[r²SCAN] M-dysprosium orthoniobate: elastic constant C11 = 240 GPa, elastic constant C12 = 78.9 GPa, elastic constant C13 = 159 GPa, elastic constant C22 = 239 GPa, elastic constant C23 = 94.2 GPa, elastic constant C33 = 285 GPa
[r²SCAN] monoclinic Ta3Nb8 [C2/m]: elastic constant C11 = 220 GPa, elastic constant C12 = 158 GPa, elastic constant C13 = 168 GPa, elastic constant C22 = 228 GPa, elastic constant C23 = 161 GPa, elastic constant C33 = 218 GPa